Calculated properties

With r2SCAN+rVV10, we obtain for the 6-cation-layer CeO2(100) slab (fluorite, Fm-3m) in vacuum (double-sided H2O adsorption, 2 per side per 29 Å² cell) (remark: not checked against measurements) a vertical distance from cation layer 1 to cation layer 2, counted from the surface and averaged over the upper and lower faces of 2.712 Å, a vertical distance from cation layer 2 to cation layer 3, counted from the surface and averaged over the upper and lower faces of 2.714 Å and a vertical distance from cation layer 3 to cation layer 4, counted from the surface and averaged over the upper and lower faces of 2.714 Å.
With HSE06//r2SCAN+rVV10, we obtain for initially bare wurtzite ZnO (10-10) (0.7 nm⁻² O → S) (surface unit cell of 1.34 nm²) a shift of the vacuum level from the unmodified surface, relative to the potential deep in the slab of 0.13 eV.
With ωB97M-V//ωB97X-D3(BJ), we obtain for gaseous SiH2(NH2) (name: amidodihydridosilicon) a change in cation energy upon geometry optimization from the neutral structure of -0.98 eV and an anion relaxation energy (E_relaxed − E_neutral geometry) of -0.72 eV.
With DFT-r2SCAN, we obtain for an O atom (bonded to 2 In, 1 Ga and 1 Zn; 3.98 Å from the defect) at interstitial H (charge -1; as a hydroxyl; nearest metals In at 2.6 Å, Ga at 2.6 Å, Ga at 3.1 Å, In at 3.3 Å and Ga at 3.4 Å) in amorphous InGaZnO4 of low density (5.53 g/cm³) (remark: not checked against measurements; a learned potential made the glass; metals trap two of the electrons, and in HSE06 such forms are almost never as stable as charge +1; without the cell's charged background, about 0.2 eV higher per unit of positive charge; with the core hole its sign may differ) an O 1s XPS binding energy shift (initial-state approximation) referenced to the mean of all O sites in the defect-free film of 0.18 eV and a ΔE_B(O 1s, initial state) with respect to the same site in the defect-free cell of -0.09 eV.
Calculations on interstitial Cu in tetragonal ZrO2 (No. 137) with r2SCAN with HSE06 band edges (remark: a further charge may be stable; a lower state may be missing) yield a most positive thermodynamically stable charge state of 3 e and a q_min (lowest stable charge state) of -1 e.
Calculations on the gas-phase silylation IrCl(CO)3 + SiH4 → Ir(SiH3)(CO)3 + HCl with r2SCAN-D4//ωB97X-D3(BJ) (remark: not checked against measurements) yield a H(TS) − ΣH(isolated starting reactants) at 298 K for step 1 of 2 on the singlet path of 30.1 kJ mol⁻¹.
With PBEsol + Boltzmann transport, we obtain for I4/mmm Pt2Si(112) with one adsorbed H atom per cell (137 Å² surface cell) (remark: the same calculation in r2SCAN missed its lab check on pure metals) a surface diffuseness 1 − p (0 = fully specular) of 0.832, a dρ/d(1/t) per surface in the thick-film limit, averaged over transport directions of 25.13 μΩ cm nm, a (ρ − ρ_bulk)·d per surface of a thick film, current parallel to [11-1] of 21.24 μΩ cm nm, a (ρ − ρ_bulk)·d per surface of a thick film, current parallel to [1-10] of 28.99 μΩ cm nm, an effective diffuse-scattering area per defect of 7.2 Å² and a Δ(ρd) at 1 defect/nm², relative to the clean surface of 2.16 μΩ cm nm.
Calculations on the reaction CH2NC(CH3)NC* + O* → CHNC(CH3)NC* + OH* on Ir(111) with r2SCAN+rVV10//rev-vdW-DF2 (remark: not checked against measurements) yield a surface reaction energy ΔE, each adsorbate in its own cell of 0.10 eV.
Calculations on interstitial Ta in 4H-SiC (spin state with total moment 0 μB for defect charge +3 and 1 μB for defect charge +2) with DD-r2SCAN yield a (+2/+3) charge transition level above the VBM of 1.16 eV and a (+2/+3) charge transition level below the CBM of 2.35 eV.
Calculations on the bond-cleaving attack of HF on the Si–O bond of the Si cluster model SiH2(SiH3)-OH in water (associative attack at 1 molar etchant, with 3 more water molecules included explicitly) with DLPNO-CCSD(T)/CBS//B3LYP-D4 plus ωB97M-V/SMD solvation (remark: this method missed its lab check; no saddle was found, so a constrained structure stands in for it) yield a Gibbs free energy change from the isolated reactants to transition state 3 (silicon–oxygen bond scission) at 25 °C of 12.3 kJ mol⁻¹.
With r2SCAN + T-matrix and Boltzmann transport, we obtain for interstitial W in zinc-blende Ge0.5Si0.5 (ordered model, charge q = 0, n_def = 1×10²⁰ cm⁻³) (remark: this method missed its lab check; the real, disordered material conducts heat much less well) a mean phonon-defect scattering rate τ⁻¹ at 0.5 THz from the force-constant perturbation V_K alone of 0.0079 ns⁻¹, a mean phonon-defect scattering rate τ⁻¹ at 1 THz from the force-constant perturbation V_K alone of 0.16 ns⁻¹, a mean phonon-defect scattering rate τ⁻¹ at 1.5 THz from the force-constant perturbation V_K alone of 1.3 ns⁻¹, a mean phonon-defect scattering rate τ⁻¹ at 2 THz from the force-constant perturbation V_K alone of 12 ns⁻¹, a mean phonon-defect scattering rate τ⁻¹ at 3 THz from the force-constant perturbation V_K alone of 120 ns⁻¹ and a mean phonon-defect scattering rate τ⁻¹ at 4 THz from the force-constant perturbation V_K alone of 110 ns⁻¹.
With ωB97M-V//ωB97X-D3(BJ), we obtain for gas-phase negative ion formation via e⁻ + IrO2H2 → Ir(O)H2⁻ + O (remark: not checked against measurements) a thermochemical onset at 0 K of 2.39 eV.
With scalar-relativistic LDA, we obtain for an isolated B⁰–Zr⁰ atom pair (head-on impact, CM-frame energies, lowest electronic state obtained) (remark: not checked against measurements) a distance of closest approach at 1000 eV of 0.3752 Å and a distance of closest approach at 3000 eV of 0.230 Å.
Calculations on dissociative electron capture by gaseous PdF3 to give PdF2 + F⁻ with CCSD(T)//ωB97X-D3(BJ) (remark: not checked against measurements; a ground state's spin is unsure) yield a thermochemical onset at 0 K of -1.46 eV.
With transition-state theory on ωB97M-V//r2SCAN+rVV10, we obtain for the reaction SiHCl(g) + H* → SiH2Cl* (insertion in a surface bond) at a surface Si atom on (2×1) phase of H-covered Si(001) (surface cell area 2.36 nm²) (remark: not checked against measurements) a common logarithm of the barrier-crossing frequency per free site, in s⁻¹, from the gas at 1 Torr and 400 °C of 4.1, a common logarithm of the barrier-crossing frequency per free site, in s⁻¹, from the gas at 1 Torr and 600 °C of 3.6, a common logarithm of the barrier-crossing frequency per free site, in s⁻¹, from the gas at 1 Torr and 800 °C of 3.4, a common logarithm of the barrier-crossing frequency per free site, in s⁻¹, from the gas at 1 Torr and 1000 °C of 3.2, a log10(k/s⁻¹) from the adsorbed state at 400 °C of 10.5 and a log10(k/s⁻¹) from the adsorbed state at 600 °C of 11.0.
Calculations on the reaction H2* → 2 H* on Ni/Si-terminated NiSi(111) with RPBE//rev-vdW-DF2 (remark: not checked against measurements) yield a surface reaction energy ΔE, each adsorbate in its own cell of -1.08 eV.
Calculations on interstitial O in zinc-blende AlAs (defect charge -2, carrier-phonon scattering not included) with PBEsol (partly with r2SCAN force constants) + T-matrix and Boltzmann transport (remark: the same calculation in r2SCAN missed its lab check on dopants that give free carriers; the defect's scattering is probably a little low) yield a defect density required to reduce the lattice thermal conductivity by 10% at 300 K of 4.3e+18 per cm³ and a defect density required to reduce the lattice thermal conductivity by 50% at 300 K of 6e+19 per cm³.
With r2SCAN-D4//ωB97X-D3(BJ), we obtain for the gas-phase EI fragmentation CrS2 + e⁻ → [CrS]⁺ + S + 2e⁻ (remark: not checked against measurements) a thermochemical onset at 0 K of 11.49 eV.
Calculations on the etch reaction FeCl2(s) + 2 Hacac(g) → Fe(acac)2(g) + 2 HCl(g) of crystalline FeCl2 (C2/m) with rev-vdW-DF2//r2SCAN+rVV10 (remark: only r2SCAN+rVV10 has a lab check's verdict) yield a net reaction energy per atom removed of 1.42 eV.
Calculations on δ-Pd2Al3 (No. 164) with DFT-PBEsol (remark: not checked against measurements) yield a squared Drude plasma frequency (ħω_p)² along a of 38.5 eV² and a squared Drude plasma frequency (ħω_p)² along c of 25.4 eV².
Calculations on F-43m SiGe with [In_Ge] = 1.5×10²¹ cm⁻³ (6.25% of Ge sites) (atomically ordered alloy, neutral dopants on a regular lattice, r2SCAN cell of the dopant-free crystal, SOC off) with HSE06 on r2SCAN geometries (remark: this method missed its lab check) yield a hole optical effective mass of 0.349 m₀ and an intraband plasma frequency of 2.40 eV.
With PBE0-D3(BJ), we obtain for the gas-phase reaction GaMe2(OiPr) → GaMe(OiPr) + Me (remark: not checked against measurements) a reaction enthalpy for bond cleavage at 298 K of 303.6 kJ mol⁻¹ and a reaction entropy ΔS_r (298 K, 1 bar) of 154 J/(mol K).
Calculations on the gas-phase ion-pair formation e⁻ + RhCp(CO)(CNMe) → RhCp(CNMe)⁻ + CO⁺ + e⁻ (CNMe: methyl isocyanide) with PBE0-D3(BJ)//ωB97X-D3(BJ) (remark: not checked against measurements) yield a thermochemical onset at 0 K of 15.35 eV.
With RPBE//r2SCAN+rVV10, we obtain for the reaction Al(CH3)2* + F* → Al vacancy + AlF(CH3)2(g) at a top Al atom (originally bonded to 4 F and 2 O) on glassy AlOF (rebuilt surface, 1.39 nm² simulation cell) (remark: not checked against measurements; a state may be metastable; one site of one small amorphous model) an etch product desorption energy of 1.27 eV.